{"compound": "monoclinic MgZn₄CdO₆", "space_group": "C2", "method": "revPBE+D3(BJ)", "remark": "doubtful: it includes the strain energy of another functional's geometry", "mixing enthalpy with respect to C2 MgZn₅O₆ and C2 MgCd₅O₆ [meV atom⁻¹]": 8.489}